First-principles data

[r2SCAN] Ti3Zn2In (Cmmm): density = 6.458 g/cm³, mean distance to the nearest neighbour = 2.796 Å, lattice constant a = 4.018 Å, lattice constant b = 12.04 Å, lattice constant c = 4.138 Å, mean distance from the In site to its 12 nearest neighbours = 2.897 Å
[PBEsol] BiCuO4 (Cmmm), +1% biaxial strain in the (001) plane, other dimensions held: density of states within about 0.2 eV of the Fermi level = 0.398 states/eV per atom, energy relative to the unstrained cell = 2.396 meV/atom, mean in-plane stress, positive in tension = 3.160 GPa
[rVV10] Pt4TeS3Se4 (Cm): formation energy = -0.4 eV/atom
[HSE06] Sn5GeSi4C2 (Cm): volume = 22 Å³/atom
[LDA] Te (tellurium) (R-3), at 1.5 GPa (remark: without LO-TO splitting): highest zone-center phonon = 130 cm-1 [expt.: Te (phase not stated) at ambient pressure: highest zone-centre phonon = 142 cm⁻¹ (single crystal, 300 K, transverse mode, E perpendicular to c, infrared reflectivity oscillator fit)]
[PET-MAD-S 1.6 (machine-learned potential)] PtCd (P4/mmm): volume = 17 Å³/atom
[PBEsol] SmOBr (samarium oxide bromide) (P4/nmm): lattice constant a = 3.897 Å, lattice constant c = 7.946 Å, density = 6.778 g/cm³, mean distance to the nearest neighbour = 2.571 Å, mean distance from Sm to its 4 nearest neighbours = 2.273 Å [expt.: a = 3.95 Å (PbFCl type), density = 6.616 g/cm³]
[r2SCAN] SnCdS2 (C2) (remark: doubtful: it relaxed to a cell whose proportions differ from the given one's by over 8%): hole mass (harmonic mean over directions) = 0.560 m_e
[GW (G0W0@HSE06)] LiNbO2 (P63/mmc), -3% uniaxial strain along [11-20], other dimensions held: calculated smallest direct gap = 2.606 eV
[PBEsol] Rb2VI3F (Immm): lowest optical phonon at the zone centre (negative if imaginary) = 30.02 cm⁻¹
[PBEsol] Pt3Cd (Cmmm): electron-phonon coupling constant λ = 0.267, electrons' mean free path at 300 K = 10.37 nm
[PBEsol] RuSi2 (I4/mcm): density of states within about 0.2 eV of the Fermi level = 0.427 states/eV per atom
[PBEsol] CoNiHg2 (P4/mmm) (remark: not the ground state; doubtful: it relaxed to a cell whose proportions differ from the given one's by over 8%): elastic constant C12 = 141.0 GPa, elastic constant C13 = 136.6 GPa, elastic constant C33 = 148.4 GPa, elastic constant C44 = 85.45 GPa, largest spin moment on one atom = 1.088 μB, Poisson's ratio (Hill average) = 0.384
[PBEsol] Cu3Y3SeS5 (P31m): hole mass (harmonic mean over directions) = 0.281 m_e, elastic constant C11 = 65.26 GPa, elastic constant C12 = 47.60 GPa, elastic constant C13 = 52.03 GPa, elastic constant C33 = 56.66 GPa
[optB86b-vdW] K2CaI2Br2 (Cm) (remark: doubtful: it includes the strain energy of another functional's geometry): formation energy = -2.0 eV/atom
[PBEsol+DMFT] La2Co3Ge (R-3m): largest lasting moment of a d shell in the paramagnet = 0.217 μB, largest instantaneous moment of a d shell = 1.446 μB, mass enhancement of the quasiparticles = 1.398